DFT results

[r²SCAN+rVV10] trigonal Te [P3121], interstitial Mn: Bader charge of the Mn atom in charge state +2 = 0.94 e, Bader charge of the Mn atom in charge state +1 = 0.85 e